Calculated properties

## Al vacancy near the Si₃N₄/Al₀.₂₅Ga₀.₇₅N interface, polar faces of Al₀.₂₅Ga₀.₇₅N, 1.4 Å deep in Al₀.₂₅Ga₀.₇₅N from interface 2, the N-polar (0001̄) face of Al₀.₂₅Ga₀.₇₅N in contact with Si₃N₄, 4-fold N coordinated
DFT (r2SCAN) results
remark: one site in one model; a metastable level in HSE06; includes a wider rearrangement of the stack; not converged with the cell's size; the same calculation in HSE06 missed its lab check
(+1/-2) charge transition level above the VBM of Al₀.₂₅Ga₀.₇₅N: 1.28 eV

## Al at the Si site near the SiO₂-on-Al₀.₂₅Ga₀.₇₅N polar-face interfaces, amorphous SiO₂ on Al₀.₂₅Ga₀.₇₅N(0001̄) (N face), interface no. 2, 5.7 Å from the interface into the SiO₂, site with 4 O nearest neighbours
DFT (r2SCAN) results
remark: one site in one model; one charge is only metastable; includes a wider rearrangement of the stack; involves a charge at which the stack's own anions bond to each other; not converged with the cell's size; the same calculation in HSE06 missed its lab check
(+2/0) charge transition level above the VBM of Al₀.₂₅Ga₀.₇₅N: -0.20 eV